DFT results

Crystal; Symmetry; Theory; Remark; Mixing enthalpy with respect to C2/m AlNbO4 and C2/m LuNbO4 [meV per atom]
LuAlNb2O8; Cm; HISS; doubtful: it includes the strain energy of another functional's geometry; 79.19